First-principles data

When a slab cut parallel to the (111) plane of niobium (~10 Å thick, outermost Nb replaced by Au) is calculated with revPBE (remark: doubtful), the density of states within about 0.2 eV of the Fermi level is 1.064 states/eV per atom.
We ran DFT-PBE on CoNiSi4 (101) [P4/mmm] (film thickness 6.2 Å) (remark: doubtful) and found that its density of states within about 0.2 eV of the Fermi level is 0.222 states/eV per atom.
When Si2CGe [R3m] is calculated with DFT (LDA), the density of states within about 0.2 eV of the Fermi level is 0.236 states/eV per atom and the mean Fermi velocity is 8.210 10⁵ m/s.
When niobium phosphide (11-20) [P-6m2] (film thickness 11.5 Å) is calculated with DFT-PBEsol, the density of states within about 0.2 eV of the Fermi level is 0.505 states/eV per atom.
When GaAl2 [C2/m] is calculated with DFT-PBE, the density of states within about 0.2 eV of the Fermi level is 0.396 states/eV per atom.
We ran DFT-r2SCAN on YTiGe (100) [P4/nmm] (film thickness 4.0 Å) and found that its density of states within about 0.2 eV of the Fermi level is 1.676 states/eV per atom.
When PdNiSi2 (010) [Pmn21] (film thickness 5.4 Å) is calculated with WC, the density of states within about 0.2 eV of the Fermi level is 0.727 states/eV per atom.
We ran DFT-PBEsol on W2MoSi6 (100) [C2/m] (film thickness 11.8 Å) and found that its density of states within about 0.2 eV of the Fermi level is 0.355 states/eV per atom.